Relaxed structures from a DFT study of O on P's site at the P core of the 30° Shockley partial in GaP (F-43m)

They can include metastable forms and reference structures, such as a clean host or a free molecule. Learned potentials proposed many of the starting structures, and made any amorphous part.

The defect in the dipole's cell (Ga288OP287, charge -1), relaxed in r2SCAN:
576
Lattice="20.6184 -18.908 0.9328 19.5518 18.908 -0.8187 0 0 15.4207" pbc="T T T"
P 12.015 9.036 -0.348
Ga 27.624 9.863 -0.266
P 16.522 5.886 -0.18
Ga 25.44 6.685 -0.194
P 18.74 9.031 -0.157
P 25.416 9.045 -0.196
Ga 14.257 9.817 -0.226
P 14.288 12.186 -0.199
Ga 16.567 3.525 -0.115
Ga 23.281 3.533 -0.094
P 23.222 5.893 -0.145
Ga 18.755 6.67 -0.145
Ga 20.969 9.819 -0.149
P 20.982 12.18 -0.114
Ga 16.532 12.968 -0.125
Ga 23.207 12.972 -0.139
P 23.247 15.331 -0.067
P 16.6 15.33 -0.041
Ga 18.845 16.13 -0.014
P 12.318 -0.42 0.113
Ga 14.511 0.367 0.076
Ga 25.826 -2.747 0.225
Ga 12.447 -2.763 0.264
P 30.428 -3.449 0.385
Ga 10.287 -5.912 0.508
Ga 30.41 -5.837 0.477
P 10.262 -3.569 0.524
P 8.072 -6.701 0.585
Ga 5.91 -2.771 0.678
Ga 32.697 -2.701 0.825
P 6.114 -0.417 0.84
Ga 3.92 0.394 0.959
P 39.657 -0.409 1.064
Ga 37.453 0.395 1.12
P 32.872 -0.354 1.229
P 4.093 2.758 1.159
Ga 6.367 3.495 1.229
P 6.4 5.872 1.326
Ga 33.166 3.608 1.442
P 33.199 5.958 1.478
Ga 8.646 6.651 1.485
P 10.864 2.579 1.599
P 30.953 2.889 1.608
P 13.122 5.826 1.648
Ga 28.757 6.74 1.612
P 28.741 9.086 1.635
Ga 10.895 9.854 1.552
Ga 13.129 3.432 1.715
P 26.558 5.906 1.723
Ga 15.366 6.639 1.73
P 15.372 9.013 1.713
Ga 24.31 9.834 1.74
P 17.71 2.742 1.831
P 24.402 2.748 1.836
Ga 19.935 3.527 1.844
Ga 26.612 3.543 1.774
P 19.881 5.888 1.788
Ga 22.106 6.677 1.782
P 22.086 9.038 1.774
Ga 17.611 9.806 1.767
P 17.637 12.172 1.803
P 24.317 12.197 1.774
Ga 19.871 12.965 1.822
P 28.888 -0.39 1.879
Ga 10.856 0.181 1.929
Ga 24.529 0.388 1.932
P 19.931 15.328 1.904
Ga 22.164 16.128 1.886
P 15.62 -0.406 2.02
P 22.316 -0.405 1.966
Ga 17.832 0.386 1.98
P 18.019 -16.143 2.122
Ga 20.245 -15.349 2.09
P 20.229 -3.546 2.101
Ga 15.753 -2.761 2.126
Ga 22.452 -2.762 2.104
P 20.301 -12.987 2.164
Ga 15.864 -12.18 2.222
Ga 22.535 -12.204 2.174
P 15.867 -9.824 2.245
P 22.553 -9.84 2.2
Ga 24.79 -9.061 2.243
Ga 18.088 -9.044 2.202
P 18.065 -6.686 2.184
P 24.78 -6.696 2.216
Ga 20.288 -5.904 2.168
P 13.545 -3.547 2.207
P 26.973 -3.537 2.194
Ga 29.206 -2.71 2.235
Ga 30.942 0.63 2.239
Ga 13.604 -5.901 2.261
Ga 27.016 -5.9 2.284
P 29.281 -9.872 2.385
Ga 11.412 -9.048 2.372
P 11.394 -6.697 2.405
P 31.535 -6.67 2.439
Ga 9.165 -2.624 2.439
Ga 6.985 -5.905 2.527
O 9.161 -0.671 2.516
Ga 33.787 -5.913 2.649
P 6.993 -3.538 2.591
P 33.842 -3.549 2.734
Ga 7.441 0.229 2.735
Ga 36.11 -2.778 2.827
P 2.777 -0.412 2.851
Ga 0.571 0.398 2.909
P 36.345 -0.418 3.028
Ga 34.15 0.364 3.126
P 7.539 2.623 3.142
P 34.251 2.756 3.326
P 9.774 5.827 3.448
Ga 32.094 6.732 3.425
Ga 9.77 3.438 3.468
Ga 29.885 3.7 3.547
P 29.856 6.024 3.539
Ga 12.008 6.649 3.549
P 12.015 9.033 3.504
Ga 14.255 9.82 3.627
Ga 27.63 9.842 3.581
P 14.316 2.717 3.685
P 27.725 2.759 3.695
Ga 16.557 3.511 3.734
P 16.512 5.874 3.673
P 23.226 5.891 3.707
Ga 18.748 6.662 3.707
Ga 25.443 6.685 3.656
P 18.735 9.024 3.696
P 25.415 9.043 3.656
Ga 20.965 9.814 3.705
P 14.28 12.19 3.656
P 20.98 12.176 3.74
Ga 16.523 12.968 3.732
Ga 23.206 12.969 3.717
Ga 27.8 0.375 3.822
P 21.067 2.742 3.779
Ga 23.282 3.53 3.757
P 16.582 15.331 3.822
P 23.249 15.33 3.796
Ga 18.823 16.129 3.842
P 18.989 -0.405 3.897
P 25.603 -0.405 3.898
Ga 14.39 0.363 3.89
Ga 21.197 0.384 3.883
P 21.348 -16.141 4.01
Ga 23.591 -15.353 4.019
P 16.892 -3.55 4.047
Ga 19.104 -2.762 4.017
P 12.132 -0.442 3.953
Ga 16.909 -15.349 4.065
P 16.963 -12.984 4.133
P 23.649 -12.989 4.103
Ga 19.187 -12.198 4.099
P 19.2 -9.835 4.126
Ga 21.429 -9.052 4.123
P 21.411 -6.691 4.104
Ga 16.949 -5.905 4.113
Ga 23.643 -5.912 4.128
P 23.586 -3.552 4.054
Ga 12.426 -2.771 4.144
Ga 25.816 -2.756 4.087
Ga 25.896 -12.216 4.165
P 25.92 -9.844 4.184
Ga 14.756 -9.045 4.182
P 14.734 -6.693 4.17
P 28.173 -6.671 4.237
P 30.442 -3.446 4.235
P 12.541 -9.833 4.266
Ga 28.162 -9.052 4.285
Ga 10.256 -5.89 4.327
Ga 30.414 -5.835 4.329
P 8.061 -6.714 4.437
P 10.213 -3.51 4.36
Ga 5.92 -2.786 4.568
Ga 32.733 -2.733 4.667
P 6.184 -0.431 4.671
Ga 31.009 0.626 4.721
Ga 3.949 0.391 4.758
P 39.599 -0.408 4.925
Ga 37.395 0.397 4.998
P 4.099 2.752 5.003
P 33.061 -0.411 5.073
Ga 6.37 3.488 5.053
P 6.402 5.869 5.154
Ga 33.185 3.612 5.276
P 33.206 5.96 5.332
Ga 8.645 6.651 5.338
P 30.988 2.872 5.425
Ga 10.894 9.854 5.405
P 10.936 2.658 5.489
P 13.145 5.866 5.509
Ga 28.752 6.74 5.492
P 28.74 9.083 5.498
Ga 13.179 3.493 5.586
Ga 26.603 3.545 5.61
P 19.878 5.882 5.64
P 26.553 5.907 5.578
Ga 15.385 6.66 5.587
Ga 22.103 6.666 5.633
P 15.38 9.027 5.565
P 22.075 9.024 5.628
Ga 17.618 9.811 5.621
Ga 24.296 9.806 5.596
P 24.288 12.16 5.634
P 29.063 -0.34 5.725
P 17.713 2.74 5.678
P 24.395 2.746 5.691
Ga 19.938 3.523 5.694
P 17.639 12.174 5.655
Ga 19.871 12.966 5.675
Ga 22.149 16.135 5.735
P 15.634 -0.41 5.795
P 22.297 -0.408 5.834
Ga 17.845 0.383 5.79
Ga 24.5 0.386 5.811
P 19.923 15.328 5.752
Ga 20.232 -15.346 5.946
P 18.004 -16.142 5.98
P 20.295 -12.983 6.019
Ga 22.528 -12.197 6.028
P 18.065 -6.687 6.043
Ga 20.287 -5.905 6.025
P 13.575 -3.574 6.039
P 20.227 -3.547 5.959
P 26.994 -3.519 6.046
Ga 15.772 -2.764 5.965
Ga 22.449 -2.765 5.961
Ga 11.158 0.331 5.991
Ga 15.869 -12.178 6.075
P 15.868 -9.823 6.102
P 22.552 -9.833 6.055
Ga 24.791 -9.053 6.098
Ga 18.089 -9.044 6.058
P 24.786 -6.686 6.07
Ga 13.616 -5.927 6.102
Ga 27.025 -5.887 6.137
Ga 29.234 -2.677 6.083
P 29.281 -9.872 6.237
Ga 11.417 -9.073 6.199
P 11.405 -6.727 6.199
P 31.532 -6.67 6.294
Ga 6.951 -5.973 6.391
Ga 9.161 -2.894 6.398
Ga 33.783 -5.911 6.513
P 6.95 -3.631 6.472
P 33.829 -3.546 6.612
Ga 36.091 -2.766 6.692
P 2.768 -0.403 6.658
Ga 0.566 0.401 6.728
Ga 7.078 0.393 6.709
P 36.273 -0.401 6.921
Ga 34.062 0.424 7.047
P 7.466 2.724 7.021
P 9.152 -0.604 7.072
P 34.236 2.791 7.194
Ga 9.761 3.453 7.336
P 9.765 5.841 7.306
Ga 32.089 6.728 7.281
Ga 29.892 3.594 7.383
P 29.872 5.952 7.387
Ga 12.007 6.661 7.408
P 12.015 9.042 7.36
Ga 27.621 9.83 7.441
P 14.369 2.736 7.542
P 27.706 2.774 7.541
P 16.53 5.892 7.529
Ga 25.437 6.672 7.514
P 25.41 9.028 7.513
Ga 14.259 9.821 7.482
P 14.286 12.188 7.51
Ga 27.876 0.421 7.618
P 21.063 2.74 7.635
Ga 16.591 3.534 7.59
Ga 23.28 3.528 7.614
P 23.219 5.886 7.563
Ga 18.761 6.671 7.563
P 18.738 9.031 7.552
Ga 20.966 9.813 7.561
P 20.969 12.173 7.597
Ga 16.529 12.969 7.584
Ga 23.191 12.959 7.573
P 23.212 15.317 7.647
P 25.66 -0.393 7.727
Ga 14.618 0.388 7.742
Ga 21.171 0.381 7.742
P 16.591 15.33 7.669
Ga 18.832 16.132 7.697
P 12.464 -0.449 7.805
P 18.957 -0.403 7.751
P 21.345 -16.141 7.857
Ga 16.905 -15.343 7.927
Ga 23.588 -15.348 7.866
P 16.885 -3.546 7.904
P 23.593 -3.544 7.908
Ga 19.098 -2.759 7.874
Ga 25.825 -2.747 7.935
P 16.961 -12.979 7.992
P 23.647 -12.987 7.95
Ga 19.185 -12.195 7.956
Ga 25.897 -12.225 8.009
P 19.201 -9.833 7.983
P 25.92 -9.85 8.033
Ga 14.749 -9.051 8.041
Ga 21.429 -9.049 7.98
P 14.726 -6.696 8.03
P 21.414 -6.688 7.96
Ga 16.942 -5.905 7.969
Ga 23.647 -5.906 7.982
Ga 12.494 -2.812 7.981
P 12.527 -9.826 8.126
Ga 28.161 -9.052 8.138
P 28.169 -6.671 8.092
P 30.428 -3.448 8.095
Ga 10.318 -6.059 8.174
Ga 30.41 -5.836 8.185
P 10.348 -3.747 8.184
P 8.071 -6.74 8.291
Ga 5.867 -2.794 8.412
Ga 32.698 -2.7 8.536
P 5.907 -0.418 8.554
Ga 3.761 0.42 8.649
P 39.638 -0.407 8.77
Ga 37.439 0.396 8.828
P 32.877 -0.353 8.941
P 4.062 2.77 8.868
Ga 6.336 3.536 8.935
P 6.387 5.901 9.026
Ga 33.165 3.611 9.156
P 33.197 5.963 9.197
Ga 8.641 6.663 9.199
P 9.219 -0.604 9.336
P 10.988 2.698 9.319
P 30.953 2.89 9.321
Ga 28.756 6.731 9.324
P 28.743 9.075 9.348
Ga 10.895 9.86 9.262
Ga 13.215 3.527 9.432
P 13.162 5.891 9.36
P 26.556 5.902 9.435
Ga 15.399 6.676 9.443
P 15.386 9.039 9.423
Ga 24.301 9.814 9.45
P 17.723 2.746 9.541
P 24.399 2.746 9.547
Ga 26.61 3.539 9.486
P 19.883 5.888 9.499
Ga 22.107 6.671 9.492
P 22.08 9.029 9.484
Ga 17.622 9.82 9.478
P 17.638 12.182 9.514
P 24.298 12.17 9.481
Ga 19.869 12.969 9.535
P 28.889 -0.389 9.591
Ga 24.524 0.387 9.643
Ga 19.944 3.529 9.553
P 19.918 15.329 9.615
Ga 22.144 16.13 9.601
P 15.667 -0.403 9.715
P 22.31 -0.405 9.678
Ga 11.319 0.372 9.661
Ga 17.867 0.389 9.684
P 18.011 -16.142 9.831
Ga 20.236 -15.345 9.798
P 20.228 -3.544 9.814
Ga 15.78 -2.761 9.834
Ga 22.452 -2.762 9.815
P 20.297 -12.983 9.873
Ga 15.863 -12.18 9.935
Ga 22.53 -12.199 9.883
P 22.551 -9.836 9.909
Ga 24.789 -9.058 9.95
Ga 18.087 -9.044 9.915
P 18.063 -6.685 9.898
P 24.779 -6.693 9.925
Ga 20.287 -5.903 9.88
P 13.581 -3.568 9.92
P 26.973 -3.536 9.904
Ga 29.206 -2.709 9.946
P 15.865 -9.824 9.96
Ga 13.615 -5.924 9.97
Ga 27.015 -5.898 9.994
Ga 9.2 -2.89 10.035
Ga 30.944 0.63 9.952
P 29.28 -9.863 10.093
Ga 11.421 -9.076 10.087
P 11.41 -6.733 10.116
P 31.535 -6.666 10.149
Ga 6.963 -5.956 10.232
P 6.98 -3.608 10.282
Ga 33.788 -5.91 10.36
P 33.843 -3.547 10.446
Ga 7.216 0.382 10.359
Ga 36.109 -2.776 10.54
P 2.717 -0.409 10.573
Ga 0.529 0.402 10.627
P 36.35 -0.417 10.747
Ga 34.154 0.364 10.842
P 7.507 2.708 10.845
P 34.251 2.757 11.039
Ga 32.092 6.741 11.148
Ga 9.79 3.453 11.178
P 9.775 5.843 11.153
P 12.017 9.046 11.216
Ga 29.885 3.702 11.261
P 29.855 6.026 11.255
Ga 12.014 6.665 11.263
Ga 14.26 9.829 11.34
Ga 27.632 9.843 11.293
P 14.357 2.745 11.399
P 27.725 2.76 11.407
Ga 16.586 3.531 11.449
P 16.53 5.892 11.385
P 23.226 5.891 11.419
Ga 18.761 6.673 11.419
Ga 25.444 6.685 11.368
P 18.743 9.034 11.407
P 25.417 9.042 11.367
Ga 20.971 9.82 11.416
P 14.282 12.197 11.369
P 20.984 12.181 11.45
Ga 16.526 12.973 11.446
Ga 23.21 12.972 11.426
Ga 27.799 0.376 11.533
P 21.067 2.743 11.494
Ga 23.282 3.531 11.47
P 16.584 15.334 11.536
P 23.26 15.333 11.492
P 18.983 -0.401 11.623
P 25.601 -0.404 11.609
Ga 14.505 0.391 11.61
Ga 21.193 0.385 11.6
Ga 18.826 16.132 11.56
P 21.332 -16.138 11.72
Ga 23.572 -15.342 11.733
Ga 19.105 -2.758 11.733
P 12.298 -0.418 11.659
Ga 16.908 -15.348 11.779
P 16.964 -12.983 11.846
P 23.642 -12.981 11.813
Ga 19.187 -12.197 11.812
P 19.2 -9.834 11.839
Ga 21.429 -9.052 11.836
P 21.41 -6.691 11.816
Ga 16.946 -5.903 11.828
Ga 23.643 -5.913 11.839
P 23.585 -3.552 11.766
P 16.893 -3.545 11.768
Ga 12.441 -2.773 11.827
Ga 25.815 -2.756 11.799
Ga 25.887 -12.201 11.876
P 25.917 -9.834 11.893
Ga 14.754 -9.043 11.9
P 14.73 -6.69 11.893
P 28.173 -6.667 11.948
P 30.443 -3.444 11.947
P 12.535 -9.82 12.001
Ga 28.162 -9.047 11.997
Ga 10.272 -5.895 12.03
Ga 30.415 -5.834 12.04
P 10.236 -3.528 12.033
P 8.069 -6.715 12.143
Ga 5.937 -2.78 12.253
P 6.148 -0.416 12.333
Ga 32.734 -2.732 12.38
Ga 31.011 0.626 12.434
Ga 3.933 0.394 12.455
P 39.607 -0.407 12.662
Ga 37.401 0.396 12.723
P 4.088 2.758 12.705
P 33.062 -0.411 12.786
Ga 6.348 3.526 12.765
P 6.395 5.895 12.866
Ga 33.186 3.614 12.989
P 33.207 5.963 13.048
Ga 8.646 6.656 13.049
P 30.989 2.873 13.137
Ga 10.895 9.857 13.119
P 10.96 2.7 13.175
P 13.156 5.885 13.218
Ga 28.753 6.752 13.206
P 28.739 9.098 13.216
Ga 13.19 3.516 13.29
Ga 26.603 3.549 13.323
P 26.554 5.913 13.291
Ga 15.393 6.672 13.297
Ga 22.106 6.672 13.346
P 15.387 9.037 13.277
P 22.082 9.032 13.34
Ga 17.624 9.819 13.332
Ga 24.304 9.82 13.306
P 24.304 12.176 13.34
P 29.063 -0.34 13.435
P 17.714 2.744 13.399
P 24.396 2.749 13.404
Ga 19.938 3.527 13.411
P 19.881 5.887 13.355
P 17.647 12.181 13.367
Ga 19.881 12.973 13.387
Ga 22.176 16.139 13.442
P 22.295 -0.407 13.55
Ga 17.838 0.387 13.528
Ga 24.498 0.388 13.524
P 19.942 15.335 13.463
P 15.626 -0.401 13.558
Ga 11.144 0.359 13.559
P 18.005 -16.142 13.693
Ga 20.234 -15.347 13.663
P 20.297 -12.984 13.733
Ga 22.531 -12.197 13.745
Ga 20.286 -5.904 13.738
P 20.225 -3.546 13.675
Ga 15.759 -2.756 13.681
Ga 22.448 -2.764 13.675
Ga 15.87 -12.176 13.789
P 15.868 -9.821 13.818
P 22.554 -9.834 13.768
Ga 24.793 -9.054 13.814
Ga 18.089 -9.042 13.772
P 18.063 -6.685 13.757
P 24.787 -6.687 13.783
Ga 13.603 -5.905 13.819
Ga 27.025 -5.887 13.849
P 13.556 -3.553 13.756
P 26.995 -3.519 13.757
Ga 29.234 -2.677 13.794
P 29.282 -9.868 13.948
Ga 11.406 -9.026 13.933
P 11.381 -6.667 13.952
P 31.533 -6.668 14.007
Ga 9.177 -2.747 14.037
Ga 6.967 -5.937 14.091
Ga 33.784 -5.91 14.227
P 6.989 -3.597 14.155
P 33.831 -3.545 14.325
Ga 7.212 0.385 14.319
Ga 36.094 -2.767 14.407
P 2.831 -0.401 14.399
Ga 0.613 0.396 14.459
P 9.28 -0.508 14.559
P 36.276 -0.402 14.64
P 7.457 2.729 14.7
Ga 34.064 0.422 14.76
P 34.239 2.788 14.904
Ga 9.735 3.435 15.025
P 9.764 5.831 15.011
Ga 32.086 6.739 14.992
Ga 29.892 3.598 15.093
P 29.872 5.957 15.098
Ga 12.001 6.652 15.118
Ga 27.877 0.422 15.327
P 14.342 2.722 15.254
P 21.064 2.742 15.35
P 27.708 2.776 15.251
P 25.662 -0.393 15.436
P 18.952 -0.401 15.478
Ga 21.167 0.382 15.46
P 21.357 -16.143 15.571
Ga 23.601 -15.357 15.583
Ga 16.908 -15.345 15.64
P 16.873 -3.542 15.62
P 23.595 -3.545 15.618
Ga 19.09 -2.758 15.588
P 16.964 -12.981 15.703
P 23.654 -12.993 15.666
Ga 19.188 -12.196 15.669
Ga 25.903 -12.23 15.734
P 19.203 -9.834 15.693
Ga 21.432 -9.05 15.692
P 14.717 -6.683 15.744
P 21.416 -6.689 15.67
Ga 16.936 -5.9 15.681
Ga 23.648 -5.907 15.693
P 25.922 -9.853 15.751
P 12.523 -9.811 15.84
Ga 14.745 -9.039 15.753
P 28.17 -6.673 15.804
Ga 28.162 -9.055 15.852
